Within r2SCAN+rVV10, a-Al19.7B17.1Si7O30.4N25.9 (remark: a learned potential made the glass) is found to have an ε∞ of 3.19 and a static dielectric constant of 7.36. Within r2SCAN+rVV10, amorphous C at 3.464 g/cm³ (remark: a learned potential made the glass; the glass is under strong stress) is found to have a 300 K min. thermal conductivity (Cahill-Pohl) of 1.7 W m⁻¹ K⁻¹, a high-temperature limit of the Cahill-Pohl minimum thermal conductivity of 6.9 W m⁻¹ K⁻¹, a compressional wave velocity of 17.4 km s⁻¹ and a transverse speed of sound of 11.3 km s⁻¹.